ilmenite-type ZnSnO3 (R-3), -3% uniaxial strain along [0001]
functional: r²SCAN
electron effective mass: 0.22 m_0

NaInHfF6 (P312), +1% biaxial strain in the (10-10) plane
functional: GLLB-SC
remark: doubtful
electron effective mass: 1.24 m_0

SnC (P63mc), +1.6% uniaxial strain along [11-20]
functional: LDA
electron effective mass: 0.10 m_0

monoclinic CoPSe$_4$ (No. 12)
functional: r2SCAN+rVV10
remark: doubtful: the gap is so narrow that the bands may be inverted
electron effective mass: 2.02 m_0

tetragonal LaScAl$_2$O$_6$ (No. 123), [100]–[001] shear strain: +1.5%
functional: mBJ
electron effective mass: 1.29 m_0

monoclinic CaCdNb$_4$O$_{12}$ (No. 12)
functional: r²SCAN
electron effective mass: 1.40 m_0

monoclinic Li$_2$CdSiS$_2$Te$_2$ (No. 5)
functional: SG4
electron effective mass: 0.21 m_0

Li2SnO3 (Cmc21)
functional: PBEsol
electron effective mass: 0.44 m_0

Ba4Bi2S (I4/mmm), at 4.5 GPa
functional: r²SCAN
electron effective mass: 0.38 m_0

orthorhombic Zn$_2$OCl$_2$ (No. 70), +0.5% strain applied along the [001] axis
functional: r²SCAN
electron effective mass: 0.32 m_0

triclinic ordered Rb$_{0.5}$K$_{0.5}$HSO$_3$ (No. 1)
functional: r²SCAN
electron effective mass: 1.46 m_0

hexagonal GeHBr$_3$ (No. 173)
functional: GLLB-SC
electron effective mass: 0.99 m_0

hexagonal tungstia (No. 191), (11-20) plane strained biaxially by +2%, remaining dimensions unchanged
functional: MS-PBEl
electron effective mass: 0.26 m_0
experiment: unstrained WO3 (P21/c): electron mass 0.9 m_e (298 K, approximate value)

C7H3IN4 (P21), at 3 GPa
functional: HSE06+D3(BJ)
electron effective mass: 3.20 m_0

trigonal zinc monosulfide (No. 156), (10-10) biaxial strain, ε = -1%
functional: PBEsol
electron effective mass: 0.17 m_0
experiment: unstrained ZnS (phase not stated): electron mass 0.28 m_e (300 K)

orthorhombic HfSi$_2$O$_6$ (No. 21), external pressure of 20 GPa
functional: mBJ
electron effective mass: 1.13 m_0

tetragonal Sr$_2$CdO$_3$ (No. 139)
functional: PBEsol
electron effective mass: 0.31 m_0

C3H12AlN (R3m)
functional: HSE06+D3
electron effective mass: 1.67 m_0

rhombohedral CaMgPH (No. 166), (0001) plane strained biaxially by +2%, remaining dimensions unchanged
functional: r²SCAN
electron effective mass: 0.50 m_0

15R-carborundum, [11-20]–[1-100] shear strain: +2.25%
functional: GFN1-xTB (tight binding)
electron effective mass: 0.56 m_0
experiment: unstrained SiC (15R, R3m): electron mass 1 m_e

monoclinic niobium oxydibromide (No. 5)
functional: r2SCAN+D3(BJ)
electron effective mass: 0.96 m_0

coesite (silicon(IV) oxide) (No. 15), -0.8% strain applied along the [001] axis
functional: r²SCAN
electron effective mass: 0.47 m_0
experiment: SiO2 (amorphous): electron mass 0.5 m_e (film, tunnelling effective mass, thermally grown thin oxide, Fowler-Nordheim tunnelling)

tetragonal Ba$_2$MgSe$_2$F$_2$ (No. 115)
functional: PBEsol
electron effective mass: 0.34 m_0

triclinic C$_{18}$H$_{16}$Cl$_2$N$_4$Pd (No. 2), external pressure of 2 GPa
functional: r2SCAN+D3(BJ)
remark: doubtful
electron effective mass: 8.43 m_0

rhombohedral Al$_7$Sb$_5$As$_2$ (No. 160), (0001) biaxial strain, ε = -1%
functional: PBEsol
electron effective mass: 0.18 m_0

orthorhombic BaMg$_3$O$_4$ (No. 65)
functional: r²SCAN
electron effective mass: 0.32 m_0

WMo3S6Se2 (Imm2), at 2 GPa
functional: r2SCAN+D3(BJ)
electron effective mass: 0.62 m_0

triclinic C$_{18}$H$_{12}$N$_4$ (No. 2)
functional: rVV10
remark: doubtful
electron effective mass: 1.36 m_0

hexagonal triiodoborane (No. 176), external pressure of 2 GPa
functional: HSE06+D3
electron effective mass: 1.06 m_0

Zr3TiO8 (P-43m), -1.2% biaxial strain in the (001) plane
functional: PBEsol
remark: doubtful
electron effective mass: 2.01 m_0

monoclinic GaNF (No. 12)
functional: TASK
electron effective mass: 1.62 m_0

rhombohedral SrNiH$_6$ (No. 166)
functional: WC
electron effective mass: 0.40 m_0